{"compound": "wurtz-stannite copper zinc silicon sulfide", "method": "r2SCAN with HSE06 band edges", "p type limit above valence band [eV]": 0.14, "n type limit below conduction band [eV]": 1.50}
{"compound": "Pb4ZrTi3O12", "space_group": "I4mm", "system": "F on O's site, site 2a at 0 0 0.06, in the growth that favours it most", "method": "r2SCAN with HSE06 band edges", "remark": "further charges may be stable", "formation energy with Fermi level in mid gap [eV]": -0.03}